According to vdW-DF3-opt2, Nb4BaO6 [P4/mmm, No. 123] has a density of electronic states g(E) within roughly 0.4 eV on either side of the Fermi level of 0.269 states/eV per atom. According to HSE06+D3(BJ), NbW3S6Te2 [Imm2, No. 44] has a density of electronic states g(E) within roughly 0.4 eV on either side of the Fermi level of 0.220 states/eV per atom. According to DFT (PBEsol), Ag3RuNb2 [P63/mmc, No. 194] has a density of electronic states g(E) within roughly 0.4 eV on either side of the Fermi level of 1.052 states/eV per atom, an arithmetic mean of the Voigt and Reuss shear moduli of 47.38 GPa, an E_VRH of 130.2 GPa, an elastic constant C11 of 271.2 GPa, an elastic constant C12 of 192.0 GPa and an elastic constant C13 of 103.5 GPa. At the DFT (PBEsol) level, HgCd2O3 [C2/m, No. 12] (at the lattice parameters of Mg2HgO3) shows a density of electronic states g(E) within roughly 0.4 eV on either side of the Fermi level of 0.228 states/eV per atom.